Calculated properties

formula  space group  case  theory  result
CGe₉  No. 160  [0001] axis strained by +1.6%, remaining dimensions unchanged  PET-OMAD-S (machine-learned potential)  lowest Γ-point phonon frequency excluding acoustic modes (imaginary reported as negative) 43.33 1/cm
Sr2Ga2Al2TeS7  Cm  -1.2% uniaxial strain along [100]  hybrid DFT (HSE06)  computed VBM–CBM gap 3.8 eV